compound, space group, theory, remark, enthalpy of mixing ΔH_mix from the P-4m2 end members Zr5Pt3 and Zr5Ni3 [meV/atom]
Zr5Ni2Pt, P-4m2, GGA-PBEsol, doubtful: the cell and its end members may not have kept one structure, -0.650